First-principles data

WC (No. 187), WC-type, equibiaxial tensile strain in the (0001) plane, relaxed along the plane normal
functional: r2SCAN
remark: past the first instability in r2SCAN
in-plane normal stress along [2$\bar{1}$$\bar{1}$0] at maximum stress (tension positive): 72.6 GPa
normal stress along the in-plane direction transverse to [2$\bar{1}$$\bar{1}$0] at the highest stress (tensile positive, compressive negative): 72.6 GPa
shortest W–C bond length at peak stress among bonds present in the unstrained crystal: 2.4 Å
largest separation of initially neighbouring tungsten and carbon atoms at the highest stress reached: 2.40 Å

amorphous In-Ga-Zn oxide (In:Ga:Zn = 1:4:1), O atom (neighbours Zn at 1.95 Å (which has 5 O), Ga at 1.98 Å (5 O), Ga at 1.99 Å (5 O), Ga at 2.02 Å (5 O)), defect-free, quenched sample 6, 1 eV broadening, energy scale calibrated to ZnO's measured peak
functional: r2SCAN with half a core hole
remark: not checked against measurements; a learned potential made the glass
O K-edge absorption cross section at the 1st of 3 peaks: 1.20 Mb
O K-edge XANES peak height (absolute cross section, 2nd of 3 peaks): 1.17 Mb
σ$_{peak}$ (O K-edge XAS, peak 3 of 3): 0.71 Mb

non-crystalline In–Ga–Zn oxide with [In]:[Ga]:[Zn] = 3:2:1, O atom (bonded to 1 In, 1 Ga and 1 Zn; 3.55 Å from the defect) at interstitial H (charge -1; as a hydroxyl; nearest metals Ga at 2.3 Å, Ga at 2.6 Å, Zn at 2.6 Å, Ga at 2.7 Å and In at 2.9 Å)
functional: r2SCAN
remark: not checked against measurements; a learned potential made the glass; it may ionize in a larger cell; metals trap two of the electrons, and in HSE06 such forms are almost never as stable as charge +1; without the cell's charged background, about 0.2 eV higher per unit of positive charge; with the core hole its sign may differ
initial-state contribution to the O 1s binding energy shift from the average over O atoms in the defect-free film: 0.59 eV
defect-induced initial-state shift in the O 1s binding energy of the same atom: 0.11 eV

AlSb (No. 216), under (111)[$\bar{1}$$\bar{1}$2] shear, all other stress components relaxed
functional: r2SCAN
remark: not checked against measurements
engineering shear strain at peak shear stress: 28 %